Calculated properties

r²SCAN+rVV10 gives BaLaPt (space group P-3m1) a density of states at the Fermi energy including spin-orbit interaction of 0.90 per eV per atom. r²SCAN gives Sc5As2P2 (space group #64) a PDOS(EF) of scandium 3d orbitals per eV per atom of Sc of 1.12, a PDOS(EF) of arsenic 4s orbitals per eV per atom of As of 0.006, a PDOS(EF) of arsenic 4p orbitals per eV per atom of As of 0.070 and a PDOS(EF) of phosphorus 3p orbitals per eV per atom of P of 0.083. r²SCAN gives CaAgZnGe2 (space group #119) a reflectivity at 450 nm of 51 %, a reflectivity at 550 nm of 44 %, a reflectivity at 633 nm of 43 % and a reflectivity at 650 nm of 43 %. r²SCAN predicts that ZrTi2AgN (space group P4/mmm) has a volume of 15.4 Å³ per atom. r²SCAN predicts that Mo2B3 (space group #63) has an elastic stiffness C44 of 209 GPa, an elastic stiffness C55 of 212 GPa and an elastic stiffness C66 of 175 GPa. r²SCAN gives Y6Sn5 (space group #72) a nearest-neighbour Y–Sn distance of 2.98 Å. r²SCAN+rVV10 predicts that CeTe4Br6 (space group #12) has a volume of 36.9 Å³ per atom. r²SCAN predicts that TiVAl2 (space group #139) has a Ti 3d electron count per atom (filled states) of 3.0, a barycentre of the filled part of the Ti 3d band referenced to the Fermi energy of -1.63 eV, a V 3d electron count per atom (filled states) of 4.0, a barycentre of the filled part of the V 3d band referenced to the Fermi energy of -1.60 eV, an Al 3p electron count per atom (filled states) of 2.4 and a barycentre of the filled part of the Al 3p band referenced to the Fermi energy of -3.32 eV.